| compound | system | method | remark | result |
|---|---|---|---|---|
| amorphous HfO₂ film surface with an areal OH density of 6.7/nm² | diethylzinc adsorbed on a full inhibitor layer of (dimethylamino)trimethylsilane (bound by SiMe3(NMe2) + H* → SiC3H9* + C2H7N; 2.5 per nm²), A = 1.19 nm², P = 10 Pa | transition-state theory on HSE06-D3(BJ)//r²SCAN+rVV10 | not checked against measurements; one patch of a glass that a learned potential made; with estimated vibrations | log10 of the equilibrium site occupancy (fraction of sites) by the intact molecule at 250 °C, neglecting reactions -7.4 |
| bare TiN(100) | MoO2Cl2 adsorbed on a full inhibitor layer of benzaldehyde (bound by benzaldehyde → benzaldehyde*; 2.2 per nm²), 1.78 nm² cell, gas at 10 Pa | transition-state theory on optB88-vdW//r²SCAN+rVV10 | not checked against measurements; its electronic state is in doubt; with estimated vibrations | log10 of the equilibrium site occupancy (fraction of sites) by the intact molecule at 400 °C, neglecting reactions -2.9 |
| Ge(100)-(2×1):H with one H per dimer atom | Mo(CO)6 adsorbed, A = 1.28 nm², P = 10 Pa | transition-state theory on rev-vdW-DF2//r²SCAN+rVV10 | not checked against measurements | log10 of the equilibrium site occupancy (fraction of sites) by the intact molecule at 250 °C, neglecting reactions -10.1 |
| methylated amorphous SiO2 (a model of SiOCH), with 2.8 Si-CH3 and 1.4 OH per nm², carrying the product of O-H* + Ru(acac)2(CO)2 → O-Ru(acac)(CO)2* + Hacac | H2 adsorbed, A = 1.45 nm², P = 10 Pa | transition-state theory on ωB97M-V//r²SCAN+rVV10 | not checked against measurements; one patch of a glass that a learned potential made; the slab may have a lower form | log10 of the equilibrium site occupancy (fraction of sites) by the intact molecule at 250 °C, neglecting reactions -6.3 |
| bare Cu(111) | TiBr4 adsorbed on a full inhibitor layer of butanethiol (bound by BuSH → C4H9S* + ½ H2; 6.1 per nm²), less one molecule per cell,, 1.48 nm² cell, gas at 10 Pa | transition-state theory on r²SCAN+rVV10 | not checked against measurements; with estimated vibrations | log10 of the equilibrium site occupancy (fraction of sites) by the intact molecule at 400 °C, neglecting reactions -7.4 |
| bare W(110) slab | tris(methylcyclopentadienyl)yttrium adsorbed on a full inhibitor layer of (dimethylamino)trimethylsilane (bound by SiMe3(NMe2) → SiC5H14N* + ½ H2; 2.0 per nm²), less one molecule per cell,, A = 1.48 nm², P = 10 Pa | transition-state theory on optB88-vdW//r²SCAN+rVV10 | not checked against measurements; with estimated vibrations | log10 of the equilibrium site occupancy (fraction of sites) by the intact molecule at 250 °C, neglecting reactions 0.0 |
| amorphous Si3N4 with 4.3 NH2 and 4.3 NH per nm² | Mo(CO)6 adsorbed on a full inhibitor layer of octylphosphonic acid (bound by OctPO3H2 + NH2* → PC8H18O3* + NH3; 4.3 per nm²), 1.16 nm² cell, gas at 10 Pa | transition-state theory on ωB97M-V//r²SCAN+rVV10 | not checked against measurements; one patch of a glass that a learned potential made; the slab has a lower form; with estimated vibrations | log10 of the equilibrium site occupancy (fraction of sites) by the intact molecule at 250 °C, neglecting reactions -8.2 |
| Cu₂O(100) with a bridging-OH density of 5.6 nm⁻² (copper native-oxide model), holding the O-MoO₂Br* left when MoO₂Br₂ reacts with O-H* and releases HBr | H2 adsorbed, A = 1.43 nm², P = 10 Pa | transition-state theory on r²SCAN+rVV10 | not checked against measurements | log10 of the equilibrium site occupancy (fraction of sites) by the intact molecule at 250 °C, neglecting reactions -7.0 |
| bare Ru(0001) slab | tetrakis(dimethylamido)hafnium adsorbed on a full inhibitor layer of phenol (bound by phenol → C6H5O* + ½ H2; 2.5 per nm²), less one molecule per cell,, A = 1.57 nm², P = 10 Pa | transition-state theory on optB88-vdW//r²SCAN+rVV10 | not checked against measurements; with estimated vibrations | log10 of the equilibrium site occupancy (fraction of sites) by the intact molecule at 250 °C, neglecting reactions -4.5 |
| wurtzite CoO(0001) with 5.7 bridging OH per nm² (a model of cobalt's native oxide) | bis(acetylacetonato)dicarbonylruthenium adsorbed, 1.40 nm² cell, gas at 10 Pa | transition-state theory on rev-vdW-DF2//r²SCAN+rVV10 | not checked against measurements; a lower, reacted state exists; this method nearly closes the oxide's gap | log10 of the equilibrium site occupancy (fraction of sites) by the intact molecule at 250 °C, neglecting reactions -8.3 |
| bare Co(0001) slab | tetrakis(dimethylamido)hafnium adsorbed on a full inhibitor layer of butylphosphonic acid (bound by BuPO3H2 → PC4H10O3* + ½ H2; 5.4 per nm²), less one molecule per cell,, A = 1.47 nm², P = 10 Pa | transition-state theory on r²SCAN+rVV10 | not checked against measurements; with estimated vibrations | log10 of the equilibrium site occupancy (fraction of sites) by the intact molecule at 250 °C, neglecting reactions -10.2 |
| bare Mo(110) slab | AlCl3 adsorbed, A = 1.12 nm², P = 10 Pa | transition-state theory on rev-vdW-DF2//r²SCAN+rVV10 | this method missed its lab check on desorption | log10 of the equilibrium site occupancy (fraction of sites) by the intact molecule at 250 °C, neglecting reactions 0.0 |
| model Ru native oxide: disordered RuO₂ overlayer on Ru(0001), 3.8 OH per nm² | H2 adsorbed on a full inhibitor layer of aniline (bound by aniline + OH* → C6H6N* + H2O; 3.8 per nm²), A = 1.57 nm², P = 10 Pa | transition-state theory on r²SCAN+rVV10 | this method missed its lab check on layers' densities and losses; one patch of a glass that a learned potential made | log10 of the equilibrium site occupancy (fraction of sites) by the intact molecule at 250 °C, neglecting reactions -8.6 |
| bare cubic TaN(100), distorted | MoO2Cl2 adsorbed on a full inhibitor layer of bis(dimethylamino)dimethylsilane (bound by SiMe2(NMe2)2 → SiC4H12N* + C2H6N*; 1.3 per nm²), 1.54 nm² cell, gas at 10 Pa | transition-state theory on optB88-vdW//r²SCAN+rVV10 | not checked against measurements; its electronic state is in doubt; the ideal slab's distortion is peculiar to this cell; with estimated vibrations | log10 of the equilibrium site occupancy (fraction of sites) by the intact molecule at 400 °C, neglecting reactions 0.0 |
| O-Ru(C₅H₅)*-bearing amorphous Ta₂O₅ (4.7 OH per nm²) from O-H* + Ru(C5H5)2 → O-Ru(C₅H₅)* + C5H6 | H2 adsorbed, A = 1.27 nm², P = 10 Pa | transition-state theory on optB88-vdW//r²SCAN+rVV10 | not checked against measurements; a bond of the adsorbed molecule is much longer than in the gas; one patch of a glass that a learned potential made; the reference surface relaxed to a lower form; the slab has a lower form | log10 of the equilibrium site occupancy (fraction of sites) by the intact molecule at 250 °C, neglecting reactions -7.5 |
| bare NiSi(010), in the setting Pnma, whose b is the shortest axis | bis(ethylcyclopentadienyl)ruthenium adsorbed on a full inhibitor layer of (dimethylamino)trimethylsilane (bound by SiMe3(NMe2) → SiC5H14N* + ½ H2; 0.9 per nm²), 1.13 nm² cell, gas at 10 Pa | transition-state theory on optB88-vdW//r²SCAN+rVV10 | not checked against measurements; the slab has a lower form; with estimated vibrations | log10 of the equilibrium site occupancy (fraction of sites) by the intact molecule at 250 °C, neglecting reactions -1.4 |
| amorphous WO₃ with 4.1 OH/nm² (model of the native oxide on W) | HfCl4 adsorbed on a full inhibitor layer of trimethoxy(propyl)silane (bound by Si(nPr)(OMe)3 + H* → SiC5H13O2* + CH4O; 2.0 per nm²), A = 1.46 nm², P = 10 Pa | transition-state theory on HSE06-D3(BJ)//r²SCAN+rVV10 | not checked against measurements; one patch of a glass that a learned potential made; with estimated vibrations | log10 of the equilibrium site occupancy (fraction of sites) by the intact molecule at 250 °C, neglecting reactions -4.9 |
| amorphous Al2O3 with 7.2 OH per nm² | WOCl4 adsorbed on a full inhibitor layer of (dimethylamino)trimethylsilane (bound by SiMe3(NMe2) + H* → SiC3H9* + C2H7N; 2.7 per nm²), less one molecule per cell,, 1.11 nm² cell, gas at 10 Pa | transition-state theory on HSE06-D3(BJ)//r²SCAN+rVV10 | not checked against measurements; one patch of a glass that a learned potential made; the adsorbed precursor has a lower state, perhaps behind a barrier; the slab has a lower form; with estimated vibrations | log10 of the equilibrium site occupancy (fraction of sites) by the intact molecule at 400 °C, neglecting reactions -2.3 |
| hydroxylated monoclinic ZrO2(-111), with 4.5 bridging OH per nm², carrying the product of O-H* + Ru(dmpd)2 → O-Ru(dmpd)* + Hdmpd | H2 adsorbed, A = 1.33 nm², P = 10 Pa | transition-state theory on r²SCAN+rVV10 | not checked against measurements; includes a rearrangement of the surface; the precursor's own reaction is doubtful | log10 of the equilibrium site occupancy (fraction of sites) by the intact molecule at 250 °C, neglecting reactions -6.9 |
| bare Rh(111) slab | bis(ethylcyclopentadienyl)ruthenium adsorbed on a full inhibitor layer of (dimethylamino)trimethylsilane (bound by SiMe3(NMe2) → SiC5H14N* + ½ H2; 2.0 per nm²), A = 0.99 nm², P = 10 Pa | transition-state theory on rev-vdW-DF2//r²SCAN+rVV10 | not checked against measurements; crowded by its periodic images; its electronic state is in doubt; r2SCAN+rVV10's magnetism here may be an artefact; with estimated vibrations | log10 of the equilibrium site occupancy (fraction of sites) by the intact molecule at 250 °C, neglecting reactions -6.0 |